DFT results

| Compound | Space group | Functional | Energy of mixing from Ge and Si in the P43212 structure [meV/atom] |
|---|---|---|---|
| monoclinic ordered Si0.5Ge0.5 | P21 | PET-OMat-S (machine-learned potential) | 38.60 |